DFT results

AlN(10-10) with one OH on each top Al and one H on each top N, etch step *NH + HF(g) → F (on 1 Al) + *NH-H (HF splitting its H-F bond), surface area of 0.93 nm² per cell; HSE06-D3(BJ)//r2SCAN+rVV10 (remark: not checked against measurements; the surface is metastable, as it has a lower form); intrinsic barrier from the adsorbed state: 1.95 eV; saddle-point energy relative to the separated reactants: 1.22 eV; activation barrier in the reverse direction: 0.28 eV
amorphous InGaZnO4 of low density (5.53 g/cm³), O atom (bonded to 1 In, 2 Ga and 1 Zn; 2.90 Å from the defect) at interstitial H (charge +1; as a hydroxyl; nearest metals Ga at 2.3 Å, Zn at 2.4 Å, Zn at 2.5 Å, Zn at 2.5 Å and Ga at 2.9 Å); LAK on r2SCAN geometries (remark: such values missed their lab check; a learned potential made the glass); C_Q (e²qQ/h) of ¹⁷O: -2.16 MHz
amorphous Ga-Zn-O with Ga:Zn = 2:1, Ga atom (bonded to 4 O; 3.05 Å from the defect) at an O vacancy (charge +2; the missing O was bonded to 2 Ga and 1 Zn; nearest metals Ga at 2.0 Å, Ga at 2.4 Å, Zn at 2.9 Å, Ga at 3.0 Å and Zn at 3.7 Å); DFT (r2SCAN) (remark: such values missed their lab check; a learned potential made the glass; includes a lasting rearrangement of the glass); C_Q (e²qQ/h) of ⁷¹Ga: -14.5 MHz; η_Q: 0.68
reaction Mo(CH2CHCH2)Cp(CO)2* + O* → Mo(CH2CHCH2)Cp(CO)* + CO2* on Mo(110) precovered with 4.6 O per nm², in-plane cell area 1.75 nm²; harmonic transition-state theory on optB88-vdW//rev-vdW-DF2 (remark: the same calculation in rev-vdW-DF2 missed its lab check on clean surfaces' barriers; the barrier may be too high, as the path starts above the reactants' lowest state; may be too fast, as any rise to the separated fragments isn't counted); common logarithm of the rate constant of the forward reaction in s⁻¹ per site, at 200 °C and unit coverages: -14.9; common logarithm of the rate constant of the forward reaction in s⁻¹ per site, at 300 °C and unit coverages: -10.0; common logarithm of the rate constant of the forward reaction in s⁻¹ per site, at 400 °C and unit coverages: -6.6
isolated V adatom on F-passivated Si(111) with one F per top-layer Si atom; transition-state theory on HSE06//r2SCAN+rVV10 with r2SCAN+rVV10's prefactor (remark: the same calculation in r2SCAN+rVV10 missed its lab check on barriers; the program warned about an electronic state; an idealized termination); Γ_hop per path in the easiest direction at 25 °C: 1.5e+09 s⁻¹; Γ_hop per path in the easiest direction at 100 °C: 7.2e+09 s⁻¹; Γ_hop per path in the easiest direction at 250 °C: 4.5e+10 s⁻¹; Γ_hop per path in the easiest direction at 400 °C: 1.2e+11 s⁻¹
magnesium monoxide, Ga_Mg, μ_tot(q = 0) = 1 μB, μ_tot(q = -1) = 0 μB; DFT (r2SCAN) (remark: one charge is never the lowest (negative U); such barriers missed their lab check, and real ones can be far lower); electron capture barrier E_b (classical, CCD, initial charge state q = 0): 0.02 eV; Marcus-theory energy barrier to electron capture, initial charge 0: 0.02 eV; hole capture barrier E_b (classical, CCD, initial charge state q = -1): 2.37 eV; hole capture barrier from Marcus theory (initial charge state -1): 2.16 eV
dissociation of adsorbed Si2Cl6 into 2 adsorbed SiCl3 on the Si-terminated Mo3Si(110) surface precovered with 5.9 Br per nm², in-plane cell area 1.35 nm²; harmonic transition-state theory on r2SCAN+rVV10//rev-vdW-DF2 (remark: the same calculation in rev-vdW-DF2 missed its lab check on clean surfaces' barriers; the layer rearranges into a higher form than its reference, and a lower one may exist; a lower path may have been missed; may be too fast, as any rise to the separated fragments isn't counted; further bonds break past the saddle); log10 of the rate constant of the forward reaction in s⁻¹ at 200 °C: -15.4; log10 of the rate constant of the forward reaction in s⁻¹ at 300 °C: -10.6; log10 of the rate constant of the forward reaction in s⁻¹ at 400 °C: -7.2; common logarithm of the reaction probability per surface collision from the gas phase at 300 °C, layer blocking not included: -24.0
the reaction Me-amd* → CH3CNCH3* + CH3N* on Al-terminated Ni2Al3(10-11), Me-amd: N,N'-dimethylacetamidinate; rev-vdW-DF2 (remark: not checked against measurements); surface reaction energy ΔE, each adsorbate in its own cell: -0.53 eV